Simulation summary

| formula | case | method | remark | core-level O 1s binding-energy shift (relative to the mean line inside the amorphous SiO2 without the defect) [eV] |
|---|---|---|---|---|
| SiO2/GaN structure with polar interfaces | added O atom (bonded to 3 Ga at 1.95 to 2.00 Å; 0.3 Å into the amorphous SiO2 from the interface at the Ga face (0001) of GaN) at a Ga dangling bond (backed by three N) with added O (charge -1; 0.2 Å into the GaN from the interface at the Ga face (0001) of GaN) in a stack | r²SCAN ΔSCF on HSE06 geometries | atoms' shifts narrowly missed their lab check; one small model of the interface | -2.69 |